{"compound": "bare Co(0001)", "system": "reaction [C5H7O2]* + MoO2Cl2 → Cl* + [C5H7O2]MoO2Cl* at a full inhibitor layer of acetylacetone (enol) (bound by Hacac → C5H7O2* + ½ H2; 2.7 per nm²), 1.47 nm² cell, gas at 10 Pa", "method": "transition-state theory on r2SCAN+rVV10", "remark": "not checked against measurements; a structure isn't fully relaxed; from a constrained structure, not a true saddle; the adsorbed precursor is ionized, so this holds only at about one per cell; with estimated vibrations", "log10 of the prefactor of the reaction from the adsorbed state in s⁻¹ (400 °C)": 12.4, "log10 of the rate constant of the reaction from the adsorbed state in s⁻¹ (400 °C)": 6.8}
{"compound": "amorphous Si3N4 with 4.3×10¹⁴ cm⁻² NH2 and 4.3×10¹⁴ cm⁻² NH", "system": "reaction CoCp(CO)2 → CoC7H5O2* (in which the surface's Si-N bond parts; CoCp(CO)2 = dicarbonyl(cyclopentadienyl)cobalt), in-plane cell area 1.16 nm², pressure of the gas 10 Pa", "method": "transition-state theory on r2SCAN+rVV10", "remark": "this method missed its lab check on sticking probabilities; its edge-sharing tetrahedra may be unusually reactive; one patch of a glass that a learned potential made; the slab has a lower form; with estimated vibrations", "log10 of the prefactor of the reaction from the adsorbed state in s⁻¹ (250 °C)": 10.7, "log10 of the rate constant of the reaction from the adsorbed state in s⁻¹ (250 °C)": -4.0}
{"compound": "amorphous MoO3, OH coverage 4.1 nm⁻² (native MoOx model)", "system": "reaction [C2H3O2]* + Hf(NMe2)4 → NMe2* + [C2H3O2]Hf(NMe2)3* (Hf(NMe2)4 = tetrakis(dimethylamido)hafnium) at a full inhibitor layer of acetic acid (bound by AcOH + OH* → C2H3O2* + H2O; 4.1 per nm²), less one molecule per cell,, in-plane cell area 1.46 nm², pressure of the gas 10 Pa", "method": "transition-state theory on r2SCAN+rVV10", "remark": "not checked against measurements; from a constrained structure, not a true saddle; its electronic state is in doubt; one patch of a glass that a learned potential made; the reference layer relaxed to a lower form; with estimated vibrations", "log10 of the prefactor of the reaction from the adsorbed state in s⁻¹ (250 °C)": 13.1, "log10 of the rate constant of the reaction from the adsorbed state in s⁻¹ (250 °C)": 7.6}
{"compound": "pristine Ru(0001)", "system": "reaction SiMe3(NHSiMe3) → Si2C5H16N* + CH3* (SiMe3(NHSiMe3) = hexamethyldisilazane), in-plane cell area 1.01 nm², pressure of the gas 10 Pa", "method": "transition-state theory on r2SCAN+rVV10", "remark": "this method missed its lab check on sticking probabilities; with estimated vibrations", "log10 of the prefactor of the reaction from the adsorbed state in s⁻¹ (250 °C)": 10.5, "log10 of the rate constant of the reaction from the adsorbed state in s⁻¹ (250 °C)": 5.9}
{"compound": "pristine W(110)", "system": "reaction [CHO2]* + HfCp(NMe2)3 → NMe2* + [CHO2]Hf(C5H5)(NMe2)2* (HfCp(NMe2)3 = (cyclopentadienyl)tris(dimethylamido)hafnium) at a full inhibitor layer of HCOOH (bound by HCOOH → CHO2* + ½ H2; 7.4 per nm²), in-plane cell area 1.48 nm², pressure of the gas 10 Pa", "method": "transition-state theory on r2SCAN+rVV10", "remark": "not checked against measurements; from a constrained structure, not a true saddle; with estimated vibrations", "log10 of the prefactor of the reaction from the adsorbed state in s⁻¹ (250 °C)": 13.1, "log10 of the rate constant of the reaction from the adsorbed state in s⁻¹ (250 °C)": -38.7}
{"compound": "bare TiN(100)", "system": "reaction [C5H7O2]* + Ru(EtCp)2 → EtCp* + [C5H7O2]Ru(EtCp)* (Ru(EtCp)2 = bis(ethylcyclopentadienyl)ruthenium) at a full inhibitor layer of acetylacetone (enol) (bound by Hacac → C5H7O2* + ½ H2; 3.4 per nm²), less one molecule per cell,, 1.78 nm² cell, gas at 10 Pa", "method": "transition-state theory on r2SCAN+rVV10", "remark": "not checked against measurements; a structure isn't fully relaxed; from a constrained structure, not a true saddle; its electronic state is in doubt; with estimated vibrations", "log10 of the prefactor of the reaction from the adsorbed state in s⁻¹ (250 °C)": 13.5, "log10 of the rate constant of the reaction from the adsorbed state in s⁻¹ (250 °C)": -30.3}
{"compound": "pristine Mo(110)", "system": "reaction Mo(MeCp)(CO)2(NO) → Mo(MeCp)(CO)2(NO)* (between the inhibitors; Mo(MeCp)(CO)2(NO) = dicarbonyl(methylcyclopentadienyl)(nitrosyl)molybdenum) at a full inhibitor layer of (dimethylamino)trimethylsilane (bound by SiMe3(NMe2) → SiC5H14N* + ½ H2; 2.0 per nm²), in-plane cell area 1.54 nm², pressure of the gas 10 Pa", "method": "transition-state theory on r2SCAN+rVV10", "remark": "not checked against measurements; from a constrained structure, not a true saddle; the inhibitors move aside, over an unknown barrier; the top may be a constrained point on the way into the layer; with estimated vibrations", "log10 of the prefactor of the reaction from the adsorbed state in s⁻¹ (250 °C)": 12.1, "log10 of the rate constant of the reaction from the adsorbed state in s⁻¹ (250 °C)": 9.0}
{"compound": "amorphous SiO2 film surface with an areal OH density of 4.1/nm²", "system": "reaction O-H* + RuCp2 → O-Ru(C5H5)* + CpH (RuCp2 = bis(cyclopentadienyl)ruthenium) at a full inhibitor layer of butylphosphonic acid (bound by BuPO3H2 + OH* → PC4H10O3* + H2O; 3.4 per nm²), in-plane cell area 1.45 nm², pressure of the gas 10 Pa", "method": "transition-state theory on r2SCAN+rVV10", "remark": "not checked against measurements; a structure isn't fully relaxed; from a constrained structure, not a true saddle; one patch of a glass that a learned potential made; the slab has a lower form; with estimated vibrations", "log10 of the prefactor of the reaction from the adsorbed state in s⁻¹ (250 °C)": 11.6, "log10 of the rate constant of the reaction from the adsorbed state in s⁻¹ (250 °C)": -54.5}
{"compound": "bare C54-TiSi2(001)", "system": "reaction Ru(tmm)(CO)3 → Ru(tmm)(CO)2* + CO* (Ru(tmm)(CO)3 = tricarbonyl(trimethylenemethane)ruthenium) at a full inhibitor layer of aniline (bound by aniline → C6H6N* + H*; 4.5 per nm²), 1.57 nm² cell, gas at 10 Pa", "method": "transition-state theory on r2SCAN+rVV10", "remark": "not checked against measurements; from a constrained structure, not a true saddle; the inhibitors move aside, over an unknown barrier; the slab has a lower form; with estimated vibrations", "log10 of the prefactor of the reaction from the adsorbed state in s⁻¹ (250 °C)": 11.4, "log10 of the rate constant of the reaction from the adsorbed state in s⁻¹ (250 °C)": -31.4}
{"compound": "Cu2O(100) surface bearing 5.6 bridging OH groups per nm², representing the native oxide of copper", "system": "reaction O-[C4H12NSi]* + HfCl4 → O-HfCl3* + [C4H12NSi]Cl at a full inhibitor layer of bis(dimethylamino)dimethylsilane (bound by SiMe2(NMe2)2 + H* → SiC4H12N* + C2H7N; 1.4 per nm²), in-plane cell area 1.43 nm², pressure of the gas 10 Pa", "method": "transition-state theory on r2SCAN+rVV10", "remark": "not checked against measurements; with estimated vibrations", "log10 of the prefactor of the reaction from the adsorbed state in s⁻¹ (250 °C)": 13.1, "log10 of the rate constant of the reaction from the adsorbed state in s⁻¹ (250 °C)": -7.7}
{"compound": "amorphous HfO2 film surface with an areal OH density of 6.7/nm²", "system": "reaction O-[C3H9Si]* + Hf(NMe2)4 → O-Hf(NMe2)3* + [C3H9Si]NMe2 (Hf(NMe2)4 = tetrakis(dimethylamido)hafnium) at a full inhibitor layer of (dimethylamino)trimethylsilane (bound by SiMe3(NMe2) + H* → SiC3H9* + C2H7N; 2.5 per nm²), less one molecule per cell,, in-plane cell area 1.19 nm², pressure of the gas 10 Pa", "method": "transition-state theory on r2SCAN+rVV10", "remark": "not checked against measurements; from a constrained structure, not a true saddle; one patch of a glass that a learned potential made; other bonds change too; with estimated vibrations", "log10 of the prefactor of the reaction from the adsorbed state in s⁻¹ (250 °C)": 7.5, "log10 of the rate constant of the reaction from the adsorbed state in s⁻¹ (250 °C)": -7.6}
{"compound": "amorphous Al2O3 with 7.2 OH per nm²", "system": "reaction O-H* + Ru(tmm)(CO)3 → O-Ru(CO)3(tmm·H)* (Ru(tmm)(CO)3 = tricarbonyl(trimethylenemethane)ruthenium) at a full inhibitor layer of ethanol (bound by EtOH + OH* → C2H5O* + H2O; 5.4 per nm²), less one molecule per cell,, 1.11 nm² cell, gas at 10 Pa", "method": "transition-state theory on r2SCAN+rVV10", "remark": "not checked against measurements; one patch of a glass that a learned potential made; the slab has a lower form; with estimated vibrations", "log10 of the prefactor of the reaction from the adsorbed state in s⁻¹ (250 °C)": 13.1, "log10 of the rate constant of the reaction from the adsorbed state in s⁻¹ (250 °C)": -15.6}
{"compound": "pristine Pt(111)", "system": "reaction RuCpEt(CO)2 → Ru(C5H5)(CO)2* + Et* (RuCpEt(CO)2 = dicarbonyl(cyclopentadienyl)(ethyl)ruthenium), in-plane cell area 1.07 nm², pressure of the gas 10 Pa", "method": "transition-state theory on r2SCAN+rVV10", "remark": "this method missed its lab check on sticking probabilities; a lower path may exist; its electronic state is in doubt; with estimated vibrations", "log10 of the prefactor of the reaction from the adsorbed state in s⁻¹ (250 °C)": 12.8, "log10 of the rate constant of the reaction from the adsorbed state in s⁻¹ (250 °C)": 4.1}
{"compound": "amorphous Ta2O5 film surface with an areal OH density of 4.7/nm²", "system": "reaction RuCp2 → Ru(C5H5)* + C5H5* (RuCp2 = bis(cyclopentadienyl)ruthenium), in-plane cell area 1.27 nm², pressure of the gas 10 Pa", "method": "transition-state theory on r2SCAN+rVV10", "remark": "this method missed its lab check on sticking probabilities; one patch of a glass that a learned potential made; the saddle may be that of another motion; the slab has a lower form; with estimated vibrations", "log10 of the prefactor of the reaction from the adsorbed state in s⁻¹ (250 °C)": 12.1, "log10 of the rate constant of the reaction from the adsorbed state in s⁻¹ (250 °C)": -11.7}
{"compound": "hydroxylated (-111) surface of monoclinic ZrO2, with 4.5 bridging OH groups per nm²", "system": "reaction O-H* + Zr(NMe2)4 → O-Zr(NMe2)3* + HNMe2 (Zr(NMe2)4 = tetrakis(dimethylamido)zirconium) at a full inhibitor layer of bis(dimethylamino)dimethylsilane (bound by SiMe2(NMe2)2 + H* → SiC4H12N* + C2H7N; 2.3 per nm²), in-plane cell area 1.33 nm², pressure of the gas 10 Pa", "method": "transition-state theory on r2SCAN+rVV10", "remark": "not checked against measurements; from a constrained structure, not a true saddle; the reference layer relaxed to a lower form; with estimated vibrations", "log10 of the prefactor of the reaction from the adsorbed state in s⁻¹ (250 °C)": 6.8, "log10 of the rate constant of the reaction from the adsorbed state in s⁻¹ (250 °C)": -41.6}
{"compound": "amorphous TiO2 film surface with an areal OH density of 4.1/nm²", "system": "reaction O-H* + Ru(EtCp)2 → O-Ru(EtCp)* + EtCpH (Ru(EtCp)2 = bis(ethylcyclopentadienyl)ruthenium) at a full inhibitor layer of aniline (bound by aniline + OH* → C6H6N* + H2O; 2.7 per nm²), in-plane cell area 1.46 nm², pressure of the gas 10 Pa", "method": "transition-state theory on r2SCAN+rVV10", "remark": "not checked against measurements; one patch of a glass that a learned potential made; with estimated vibrations", "log10 of the prefactor of the reaction from the adsorbed state in s⁻¹ (250 °C)": 12.7, "log10 of the rate constant of the reaction from the adsorbed state in s⁻¹ (250 °C)": -12.0}
{"compound": "non-crystalline RuO2 skin on Ru(0001) carrying 3.8 OH groups per nm² (native oxide of ruthenium, modelled)", "system": "reaction O-[C3H9Si]* + HfCl4 → O-HfCl3* + [C3H9Si]Cl at a full inhibitor layer of (dimethylamino)trimethylsilane (bound by SiMe3(NMe2) + H* → SiC3H9* + C2H7N; 2.5 per nm²), in-plane cell area 1.57 nm², pressure of the gas 10 Pa", "method": "transition-state theory on r2SCAN+rVV10", "remark": "not checked against measurements; one patch of a glass that a learned potential made; with estimated vibrations", "log10 of the prefactor of the reaction from the adsorbed state in s⁻¹ (250 °C)": 10.9, "log10 of the rate constant of the reaction from the adsorbed state in s⁻¹ (250 °C)": -10.9}
{"compound": "Si0.5Ge0.5(100)-(2×1), with one Cl on each dimer atom", "system": "reaction AsH3 → AsH2* + H*, 1.22 nm² cell, gas at 10 Pa", "method": "transition-state theory on r2SCAN+rVV10", "remark": "this method missed its lab check on sticking probabilities; one random arrangement of the alloy; with estimated vibrations", "log10 of the prefactor of the reaction from the adsorbed state in s⁻¹ (250 °C)": 10.8, "log10 of the rate constant of the reaction from the adsorbed state in s⁻¹ (250 °C)": -4.1}
{"compound": "pristine Cu(111)", "system": "reaction MoO2Cl2 → MoO2Cl* + Cl* at a full inhibitor layer of butylphosphonic acid (bound by BuPO3H2 → PC4H10O3* + ½ H2; 5.4 per nm²), in-plane cell area 1.48 nm², pressure of the gas 10 Pa", "method": "transition-state theory on r2SCAN+rVV10", "remark": "not checked against measurements; from a constrained structure, not a true saddle; includes a rearrangement of the surface; the inhibitors move aside, over an unknown barrier; the top may be a constrained point on the way into the layer; with estimated vibrations", "log10 of the prefactor of the reaction from the adsorbed state in s⁻¹ (400 °C)": 13.3, "log10 of the rate constant of the reaction from the adsorbed state in s⁻¹ (400 °C)": -1.3}
{"compound": "amorphous Si2N2O surface terminated with 1.7 NH2, 3.4 OH and 3.4 NH groups per nm²", "system": "reaction O-H* + Si2H6 → O-SiH3* + SiH4, in-plane cell area 1.18 nm², pressure of the gas 10 Pa", "method": "transition-state theory on r2SCAN+rVV10", "remark": "this method missed its lab check on sticking probabilities; its edge-sharing tetrahedra may be unusually reactive; one patch of a glass that a learned potential made; the slab has a lower form; with estimated vibrations", "log10 of the prefactor of the reaction from the adsorbed state in s⁻¹ (250 °C)": 11.5, "log10 of the rate constant of the reaction from the adsorbed state in s⁻¹ (250 °C)": -3.7}
{"compound": "W native oxide, modeled as a-WO3 with 4.1 OH/nm²", "system": "reaction C3H9OSi* + H2 → C3H10OSi + H* at a full inhibitor layer of (dimethylamino)trimethylsilane (bound by SiMe3(NMe2) + H* → SiC3H9* + C2H7N; 2.7 per nm²), in-plane cell area 1.46 nm², pressure of the gas 10 Pa", "method": "transition-state theory on r2SCAN+rVV10", "remark": "this method missed its lab check on layers' densities and losses; one patch of a glass that a learned potential made; with estimated vibrations", "log10 of the prefactor of the reaction from the adsorbed state in s⁻¹ (250 °C)": 10.1, "log10 of the rate constant of the reaction from the adsorbed state in s⁻¹ (250 °C)": -12.1}